Computed values

| formula | space group | case | functional | remark | result |
|---|---|---|---|---|---|
| alpha-cristobalite SiO2 (101) surface carrying 4.9 × 10¹⁴ single silanols/cm² | - | band of the Si-O stretch of OH bonded to Hf and Si (one mode per cell) at the reacting site after the step O-HfCl3* + H2S → O-HfCl2(SH)* + HCl (earlier: HfCl4 binds at O-H and loses Cl as HCl), 1.6 nm² surface cell | PBEsol | the product may have lower forms | ⟨d⟩ of the stretching bonds 1.686 Å |
| C2H5/Ru(0001) (methylcyclopentadienyl precoverage 1.9 nm⁻²) | - | supercell area of 1.59 nm² | optB88-vdW//rev-vdW-DF2 | the same calculation in rev-vdW-DF2 missed its lab check on clean surfaces | E_form using CH4 gas and H2 gas as references 0.98 eV |
| CH3C(CH2)N adsorbed on Si-terminated CoSi2(111) precovered with 2.7 Co per nm² | - | 1.12 nm² cell | rev-vdW-DF2 | - | net atoms-in-molecules (AIM) charge of the adsorbate -1.31 e; adsorption-induced work function change -0.67 eV; largest harmonic frequency of the adsorbed species 3036 cm⁻¹ |
| CH3OH(a) → CH3O(a) + H(a) on the Ir(100) facet | - | - | r2SCAN+rVV10//rev-vdW-DF2 | the same calculation in rev-vdW-DF2 missed its lab check | intrinsic activation energy of the surface step, from the adsorbed reactant 0.49 eV; saddle-point energy with respect to the gaseous reactant -0.44 eV |
| IGZO (InGaZnO4) | P2/m, monoclinic | lithium-on-zinc substitution next to a tungsten-on-indium substitution, Ga and Zn ordered in rows, charge 0, spin 1, on the In site with 6 O at a mean 2.19 Å, about C1 symmetry, nucleus: In with 6 O at 2.14 to 2.23 Å, 3.33 Å from the atom with the most spin, mean of 2 alike | HSE06 | sensitive to the k-mesh | quadrupolar coupling constant CQ of ¹¹⁵In 155 MHz; η_EFG 0.61; N↑ − N↓ in the atom's Voronoi cell 0.017 electrons; net s-electron spin within the atom's projector augmented-wave sphere 0.016 electrons; local p-channel spin population (PAW-sphere projection) 0.004 electrons; integrated d spin density inside the atomic PAW sphere 0.001 electrons |
| wurtzite AlN | P63mc | Be on Al's site next to Si on Al's site, charge +1, spin 1/2, about Cs symmetry, nucleus: Si with 4 N at 1.77 to 1.78 Å, part of the defect, 4.97 Å from the atom with the most spin | r2SCAN on HSE06 geometries | the isotropic part lacks core polarization | ²⁹Si isotropic hyperfine coupling constant -0.67 MHz; axial component b of the ²⁹Si hyperfine tensor (A∥ = a + 2b) -0.37 MHz |
| carbon (C) | Fd-3m, cubic | substitutional palladium impurity, charge -1, spin 3/2, about Td symmetry, nucleus: C with 4 C at 1.49 to 1.56 Å, 2.58 Å from the atom with the most spin, mean of 12 alike | HSE06 | - | ¹³C hyperfine tensor eigenvalue with the smallest absolute value -2.40 MHz; A(¹³C) principal value (second largest in magnitude) -3.53 MHz; principal ¹³C hyperfine coupling constant of largest magnitude -4.29 MHz; core contribution to A_iso(¹³C) 0.62 MHz |
| Si dangling bond (backed by three O) with Sb in place of the Si near the interface of SiO2 on Si0.75Ge0.25(110) strained to Si | - | 4.3 Å deep in a-SiO2, measured from interface 2 | HSE06 | one site in one model; not checked against measurements | passivation reaction energy (negative if exothermic) exchanging atoms with rhombohedral Sb and Si (Fermi level at mid-gap of Si0.75Ge0.25) 1.77 eV |
| H-covered InN(0001)-2×2 with N adatoms | - | reaction AlCH3(g) → AlCH3* (adsorption of a growth species), 1.30 nm² cell | r2SCAN+rVV10 | not checked against measurements; a bond of the slab itself opens | adsorption energy (negative values indicate binding) -3.55 eV |
| H-terminated Ge(111) (one H per surface Ge atom) | - | etch step (*Ge)3Ge(NH2) + H2O(g) → (*Ge)2Ge(NH2)(OH) + *GeH (H2O breaking the Ge-Ge back bond), cell area 1.25 nm² | r2SCAN+rVV10 | its k-points omit Γ, so the gap may be too wide | highest occupied orbital energy of the initial slab on the absolute vacuum scale -4.58 eV; slab LUMO energy vs. vacuum before the reaction step -3.10 eV |
| near-interface Si dangling bond (N3 backbonds) + SH, Si3N4 on polar GaN | - | 1.0 Å from the N-face GaN (000-1) interface (interface 2) into the amorphous Si3N4 | TASK | one site in one model; a lower structure may be missing; the passivant also bonds to other atoms; the passivant doesn't stay bonded at the defect; the defect moves or rebonds away from this site; a nearby site is lower; a lower state of another sort isn't counted; the same calculation in HSE06 missed its lab check | trap energy ET − EV for the +2/0 transition, with respect to the GaN valence band 1.62 eV |
| tetragonal (P42/nmc) HfO2 co-doped with 6.25 at.% Sr and 6.25 at.% Mo (cation basis) | - | zero stress, one Hf28Sr2Mo2O64 special quasirandom structure (SQS) | r2SCAN+rVV10 | this method missed its lab check; the tetragonal cell is distorted, and is tetragonal only on average | orientationally averaged static dielectric constant, clamped cell 30.3; smallest principal static relative permittivity, strain-clamped 23.2; intermediate principal static dielectric constant at constant strain 30.6; largest eigenvalue of the static dielectric tensor at fixed strain 37.1 |
| homogeneous gas-phase protolytic reaction between SiF3OH and H2O producing SiF2(OH)2 and HF | - | - | ωB97M-V//ωB97X-D3(BJ) | this method missed its lab check on activation energies | activation enthalpy at 298 K relative to the separated reactants on the singlet surface 86.5 kJ mol⁻¹ |
| a-GaZnO (Ga:Zn = 1:5) | - | O atom (bonded to 1 Ga and 3 Zn; 2.93 Å from the defect) at an O vacancy holding two H (charge +2; as one H on metal and a hydroxyl; the missing O was bonded to 4 Zn; nearest metals Zn at 1.9 Å, Zn at 1.9 Å, Zn at 2.3 Å, Zn at 2.9 Å and Zn at 3.1 Å) | HSE06 on r2SCAN geometries | such values missed their lab check; a learned potential made the glass | nuclear quadrupole coupling constant C_Q of ¹⁷O 2.83 MHz |
| single He atom on free-standing single-layer 1H-WSe2 with a monovacancy in the upper Se plane | - | - | rev-vdW-DF2 on r2SCAN+rVV10 geometries | r2SCAN+rVV10 missed its lab check on the few such cases measured; partly strain, at r2SCAN+rVV10's lattice constant | permeation TS energy (gas-phase reference) 4.96 eV; energy barrier for transmission through the membrane from the physisorbed state on the upper side 4.99 eV |
| Hf0.25Zr0.75O2:La (6.25 cat%) in the monoclinic P21/c phase with compensating V_O on 1.56% of sites | - | zero stress, one Zr23Hf7La2O63 special quasirandom structure (SQS) | HSE06 on r2SCAN+rVV10 geometries | not checked against measurements | calculated Eg (counting any defect levels) 5.00 eV |
| amorphous In-Ga oxide (In:Ga = 3:1) | - | O atom (bonded to 3 In at 2.04 to 2.14 Å), defect-free, quenched sample 6 | r2SCAN | such values missed their lab check; a learned potential made the glass | nuclear quadrupole coupling constant C_Q of ¹⁷O 4.99 MHz; quadrupolar asymmetry 0.47 |
| the aqueous cleavage of the Si-O bond of Si(OSi(OH)3)(OH)2-OSi(OH)3 (a cluster model of SiO2) by water (helped by H3PO4) | - | 3 further explicit waters, etchant at 1 mol/L, associative path | ωB97M-V/C-PCM//B3LYP-D4 | this method missed its lab check | Gibbs free energy of the reactant complex relative to the separated reactants at 25 °C 12.1 kJ mol⁻¹; Gibbs energy of the addition intermediate at 25 °C measured from the isolated reactants 52.5 kJ mol⁻¹; Gibbs free energy ΔG at 25 °C of the second transition state, involving cleavage of the Si–O bond and 2 hydrogen transfers, referenced to infinitely separated reactants 78.3 kJ mol⁻¹; product-complex free energy at 25 °C, referenced to the free reactants 23.2 kJ mol⁻¹ |
| O vacancy with added 2 H near the interface of amorphous Al2O3 on ZnO(11-20) | - | 0.5 Å deep in a-Al2O3, measured from interface 1 | r2SCAN | one site in one model; one charge is only metastable; the same calculation in HSE06 missed its lab check | trap energy ET − EV for the +2/0 transition, with respect to the ZnO valence band 2.36 eV |
| the reaction RhCp(CO)2* + O* → Rh(CO)2* + cyclo[CH(O)CHCHCHCH]* on Rh(211) precovered with 7.9 O per nm² | - | 1.78 nm² cell | harmonic transition-state theory on r2SCAN+rVV10//rev-vdW-DF2 | the same calculation in rev-vdW-DF2 missed its lab check on clean surfaces' barriers; the layer rearranges into a higher form than its reference, and a lower one may exist; an adsorbate's ring lies on the surface, and has nearly left its metal; the slab's lower magnetic state isn't used; may be too fast, as any rise to the separated fragments isn't counted | base-10 logarithm of the per-site forward rate constant in s⁻¹ at 200 °C and unit coverages -3.3; base-10 logarithm of the per-site forward rate constant in s⁻¹ at 300 °C and unit coverages -0.4; base-10 logarithm of the per-site forward rate constant in s⁻¹ at 400 °C and unit coverages 1.6 |
| gaseous Nb((CH3)3CN)(N(CH3)2)2(OOH) | - | - | ωB97X-D3(BJ) | - | magnitude of the dipole moment 2.11 D |
| platinum dialuminide (PtAl2) | Fm-3m, cubic | iron diffusing by the vacancy mechanism, Al-site species + V_Al pair, chemical-potential range cut off by elemental precipitation or spontaneous vacancies, stability against other compounds not imposed | RPBE on r2SCAN geometries | the same calculation in r2SCAN missed its lab check; diffusion in real samples may be far faster | Pt-rich activation energy for diffusion via equilibrium vacancies 1.67 eV; Al-rich activation energy for diffusion via equilibrium vacancies 2.99 eV |
| amorphous SiO2 between Pt(111) electrodes | - | Si atom (bonded to 2 O at 1.62 to 1.63 Å and 2 Pt at 2.29 to 2.33 Å; 2.1 Å into the amorphous SiO2 from the electrode's outer plane) in a stack | LAK ΔSCF on r2SCAN geometries | atoms' shifts narrowly missed their lab check; one small model of the interface; the stack has a lower, rebuilt form; the oxide's binding energies are probably too high | Si 2p CEBE (zero at EF, scale calibrated to one measured line) 101.09 eV |
| a-InGaO (In:Ga = 1:2) | - | O atom (bonded to 1 In and 2 Ga; 2.72 Å from the defect) at an O vacancy holding one H (charge -1; as H on metal; the missing O was bonded to 1 In and 3 Ga; nearest metals Ga at 1.4 Å, Ga at 2.0 Å, Ga at 2.3 Å, In at 3.1 Å and Ga at 3.3 Å) | r2SCAN | such values missed their lab check; a learned potential made the glass; metals trap two of the electrons, and in HSE06 such forms are almost never as stable as charge +1 | nuclear quadrupole coupling constant C_Q of ¹⁷O 4.65 MHz; quadrupolar asymmetry 0.54 |